Computed values

formula	case	theory	remark	PL FWHM (0 K, hole capture, initial charge -2) [eV]
baddeleyite-type HfO₂	Hᵢ-In_Hf, total magnetic moment 1 μB for q = -1 and 0 μB for q = -2, metastable configuration at q = -1	hybrid DFT (HSE06)	one charge is never the lowest (negative U); the pair isn't bound at some charges; the host also self-traps holes; such values missed their lab check	0.55